First-principles data

PET-OMat-S (machine-learned potential) predicts that cubic Zr-Ru-In compound ZrRu$_2$In (space group Fm-3m) has a G$_H$ of 72.30 GPa, an aggregate Young's modulus Y (VRH) of 189.9 GPa, an elastic constant C$_{11}$ of 258.1 GPa, an elastic constant C$_{12}$ of 125.4 GPa, an elastic constant C$_{44}$ of 76.55 GPa and a ν (Hill average) of 0.313.

PBEsol gives monoclinic As$_2$Ba$_3$Br$_3$PSr$_3$ (space group Cm) a G$_H$ of 16.99 GPa, an aggregate Young's modulus Y (VRH) of 42.82 GPa, a frequency of the highest optical mode at Γ in the computed cell of 215.1 cm^-1, an excess enthalpy over a mechanical mixture of R3m BaSrPBr and R3m BaSrAsBr of 0.537 meV/atom, a ν (Hill average) of 0.260 and a speed of sound (longitudinal, polycrystalline) of 3.431 km s⁻¹.

PET-MAD-S 1.6 (machine-learned potential) gives tetragonal AlAsBiIn (space group P-4m2) a G$_H$ of 24.51 GPa, an aggregate Young's modulus Y (VRH) of 63.06 GPa, an elastic constant C$_{11}$ of 83.89 GPa, an elastic constant C$_{12}$ of 25.81 GPa, an elastic constant C$_{13}$ of 38.43 GPa and an elastic constant C$_{33}$ of 70.09 GPa.

PET-OMAD-S (machine-learned potential) predicts that orthorhombic hafnium palladium silicide HfPdSi (space group Pnma) has a G$_H$ of 90.02 GPa, an aggregate Young's modulus Y (VRH) of 228.6 GPa, a ν (Hill average) of 0.269, a speed of sound (longitudinal, polycrystalline) of 5.096 km s⁻¹, a polycrystalline transverse sound velocity of 2.863 km s⁻¹ and a Debye temperature Θ$_D$ from the average sound velocity of 378.2 K.

MACE-MPA-0 (machine-learned potential) predicts that hexagonal Mn-Co compound Mn$_5$Co (space group P-62m) has a G$_H$ of 77.29 GPa, an aggregate Young's modulus Y (VRH) of 203.1 GPa, an elastic constant C$_{11}$ of 313.0 GPa, an elastic constant C$_{12}$ of 157.8 GPa, an elastic constant C$_{13}$ of 82.10 GPa and an elastic constant C$_{33}$ of 364.5 GPa.

PET-MAD-S 1.6 (machine-learned potential) predicts that monoclinic rubidium thorium tin sulfide Rb$_2$ThSnS$_4$ (space group P2/m) has a G$_H$ of 24.10 GPa, an aggregate Young's modulus Y (VRH) of 59.48 GPa, a ν (Hill average) of 0.234, a speed of sound (longitudinal, polycrystalline) of 3.907 km s⁻¹, a polycrystalline transverse sound velocity of 2.302 km s⁻¹ and a Debye temperature Θ$_D$ from the average sound velocity of 245.4 K.

SevenNet-l3i5 (machine-learned potential) predicts that tetragonal silver zinc zirconium telluride Ag$_2$ZnZrTe$_4$ (space group I-4) has a G$_H$ of 8.01 GPa, an aggregate Young's modulus Y (VRH) of 22.41 GPa, an elastic constant C$_{11}$ of 42.74 GPa, an elastic constant C$_{12}$ of 34.01 GPa, an elastic constant C$_{13}$ of 33.96 GPa and an elastic constant C$_{33}$ of 45.19 GPa.

MACE-MPA-0 (machine-learned potential) gives Ti3C2N (space group P-3m1) a G$_H$ of 200.0 GPa, an aggregate Young's modulus Y (VRH) of 485.1 GPa, an elastic constant C$_{11}$ of 549.6 GPa, an elastic constant C$_{12}$ of 148.1 GPa, an elastic constant C$_{13}$ of 157.0 GPa and an elastic constant C$_{33}$ of 510.1 GPa.

SevenNet-0 (machine-learned potential) predicts that orthorhombic Nb-Ta-V compound NbTaV (space group Imma) has a G$_H$ of 32.12 GPa, an aggregate Young's modulus Y (VRH) of 90.71 GPa, a frequency of the highest optical mode at Γ in the computed cell of 206.2 cm^-1, an excess enthalpy over a mechanical mixture of Fd-3m NbV$_2$ and Fd-3m NbTa$_2$ of 29.64 meV/atom, a ν (Hill average) of 0.412 and a speed of sound (longitudinal, polycrystalline) of 4.520 km s⁻¹.

PET-OMAD-S (machine-learned potential) gives rhombohedral CaPbSSe (space group R3m) a G$_H$ of 28.06 GPa, an aggregate Young's modulus Y (VRH) of 71.13 GPa, an elastic constant C$_{11}$ of 82.27 GPa, an elastic constant C$_{12}$ of 25.93 GPa, an elastic constant C$_{13}$ of 40.54 GPa and an elastic constant C$_{33}$ of 81.89 GPa.

PET-OMat-S (machine-learned potential) predicts that orthorhombic CHf$_2$N$_3$Ti$_2$ (space group Imm2) has a G$_H$ of 154.8 GPa, an aggregate Young's modulus Y (VRH) of 386.5 GPa, a ν (Hill average) of 0.248, a speed of sound (longitudinal, polycrystalline) of 6.936 km s⁻¹, a polycrystalline transverse sound velocity of 4.016 km s⁻¹ and a Debye temperature Θ$_D$ from the average sound velocity of 597.5 K.

SevenNet-l3i5+D3(BJ) (machine-learned potential) predicts that trigonal CdGa$_2$O$_6$Si (space group P-3m1) has a G$_H$ of 24.14 GPa, an aggregate Young's modulus Y (VRH) of 66.50 GPa, an elastic constant C$_{11}$ of 184.7 GPa, an elastic constant C$_{12}$ of 127.7 GPa, an elastic constant C$_{13}$ of 45.03 GPa and an elastic constant C$_{33}$ of 97.94 GPa.

r2SCAN predicts that cubic Ti-Au-Ga compound TiAuGa (space group F-43m) has a G$_H$ of 50.37 GPa, an aggregate Young's modulus Y (VRH) of 134.0 GPa, an elastic constant C$_{11}$ of 172.3 GPa, an elastic constant C$_{12}$ of 111.7 GPa and an elastic constant C$_{44}$ of 70.78 GPa.

PET-OMat-S (machine-learned potential) gives tetragonal lanthanum rhodium aluminum silicide LaRhAl$_4$Si$_2$ (space group P4/mmm) a G$_H$ of 48.08 GPa, an aggregate Young's modulus Y (VRH) of 123.5 GPa, an elastic constant C$_{11}$ of 152.4 GPa, an elastic constant C$_{12}$ of 52.07 GPa, an elastic constant C$_{13}$ of 78.46 GPa and an elastic constant C$_{33}$ of 137.3 GPa.

GFN1-xTB (tight binding) predicts that orthorhombic AsIn$_3$P$_2$ (space group Pmn2$_1$) has a G$_H$ of 20.99 GPa, an aggregate Young's modulus Y (VRH) of 56.62 GPa, a ν (Hill average) of 0.349, an empirical Vickers hardness estimate of 3.170 GPa, a speed of sound (longitudinal, polycrystalline) of 4.281 km s⁻¹ and a polycrystalline transverse sound velocity of 2.064 km s⁻¹.

r2SCAN predicts that triclinic gold bismuth tungsten oxide AuBiW$_2$O$_8$ (space group P-1) has a G$_H$ of 42.75 GPa, an aggregate Young's modulus Y (VRH) of 112.1 GPa, a ν (Hill average) of 0.312, a speed of sound (longitudinal, polycrystalline) of 4.175 km s⁻¹ and a polycrystalline transverse sound velocity of 2.184 km s⁻¹.

PET-OMat-S (machine-learned potential) gives monoclinic Ni-Ag-Cu compound NiAgCu$_2$ (space group P2/m) a G$_H$ of 49.12 GPa, an aggregate Young's modulus Y (VRH) of 132.1 GPa, a ν (Hill average) of 0.344, a speed of sound (longitudinal, polycrystalline) of 4.703 km s⁻¹, a polycrystalline transverse sound velocity of 2.291 km s⁻¹ and a Debye temperature Θ$_D$ from the average sound velocity of 325.7 K.

PBEsol gives trigonal scandium copper gallium oxide ScCu$_2$GaO$_4$ (space group P-3m1) a G$_H$ of 50.15 GPa, an aggregate Young's modulus Y (VRH) of 135.7 GPa, an elastic constant C$_{11}$ of 215.7 GPa, an elastic constant C$_{12}$ of 80.74 GPa and an elastic constant C$_{13}$ of 109.0 GPa.

MACE-MPA-0 (machine-learned potential) predicts that triclinic Al$_3$As$_4$GaO$_4$Zn$_4$ (space group P1) has a G$_H$ of 25.98 GPa, an aggregate Young's modulus Y (VRH) of 70.66 GPa, a ν (Hill average) of 0.360, a speed of sound (longitudinal, polycrystalline) of 4.997 km s⁻¹, a polycrystalline transverse sound velocity of 2.337 km s⁻¹ and a Debye temperature Θ$_D$ from the average sound velocity of 305.0 K.

PET-MAD-S 1.6 (machine-learned potential) predicts that HfTaCS (space group P-6m2) has a G$_H$ of 115.0 GPa, an aggregate Young's modulus Y (VRH) of 285.3 GPa, an elastic constant C$_{11}$ of 317.6 GPa, an elastic constant C$_{12}$ of 93.91 GPa, an elastic constant C$_{13}$ of 127.0 GPa and an elastic constant C$_{33}$ of 317.6 GPa.

LDA gives rhombohedral MgO$_6$SiY$_2$ (space group R-3) a G$_H$ of 77.46 GPa, an aggregate Young's modulus Y (VRH) of 204.6 GPa, an elastic constant C$_{11}$ of 344.4 GPa, an elastic constant C$_{12}$ of 140.1 GPa, an elastic constant C$_{13}$ of 94.70 GPa and an elastic constant C$_{33}$ of 365.8 GPa.

PET-MAD-S 1.6 (machine-learned potential) predicts that monoclinic zirconium titanium vanadium arsenide Zr$_4$TiV$_3$As$_4$ (space group C2/m) has a G$_H$ of 65.72 GPa, an aggregate Young's modulus Y (VRH) of 168.2 GPa, a frequency of the highest optical mode at Γ in the computed cell of 313.6 cm^-1, an excess enthalpy over a mechanical mixture of I4/mmm ZrTiAs and I4/mmm ZrVAs of -6.558 meV/atom, a ν (Hill average) of 0.280 and a speed of sound (longitudinal, polycrystalline) of 5.521 km s⁻¹.

PET-OMAD-S (machine-learned potential) predicts that trigonal titanium phosphide Ti$_6$P (space group P-31m) has a G$_H$ of 41.95 GPa, an aggregate Young's modulus Y (VRH) of 111.4 GPa, an elastic constant C$_{11}$ of 185.5 GPa, an elastic constant C$_{12}$ of 71.39 GPa, an elastic constant C$_{13}$ of 67.66 GPa and an elastic constant C$_{33}$ of 185.4 GPa.

PBEsol gives orthorhombic Ag$_3$Al$_2$GaLi$_3$Sc$_3$ (space group Imm2) a G$_H$ of 51.06 GPa, an aggregate Young's modulus Y (VRH) of 127.0 GPa, a frequency of the highest optical mode at Γ in the computed cell of 399.5 cm^-1, an excess enthalpy over a mechanical mixture of F-43m LiScAgAl and F-43m LiScAgGa of 0.197 meV/atom, a ν (Hill average) of 0.244 and a speed of sound (longitudinal, polycrystalline) of 5.432 km s⁻¹.